1. Fr2MgSe2 (Ibam): SCAN (remark: doubtful: it includes the strain energy of another functional's geometry) E_f -1.4 eV/atom
2. Sc2InAlN4 (Pmm2), C substituting for N (site 1 of 8), 12.5% C: HSE06 calculated widest DOS gap near the Fermi level EF 0.653 eV, calculated HOMO-LUMO energy gap ΔEHL 0.000 eV
3. BaCaAs2 (P-6m2): PBEsol (remark: without LO-TO splitting) highest optical phonon frequency at Γ 224 cm^-1
4. Re2SSe2Te (No. 2), freestanding sheet, number of layers: 2: rev-vdW-DF2 hole effective mass mh* harmonically averaged over directions 0.910 m_0
5. InTi2N (No. 194): r²SCAN DOS within ~0.4 eV of EF 0.507 states/eV per atom
6. (11-20) IrRu surface (No. 187), t_film = 5.4 Å: HSE06 calculated energy band gap 0.0 eV
7. CdLu, (110)-oriented slab, ≈13 Å thick, Cd → In substitution at the outermost Cd sites: HSE06 DOS within ~0.2 eV of EF 0.628 states/eV per atom
8. Al8SiCN4S2 (No. 38): PBEsol calculated energy band gap 0.0 eV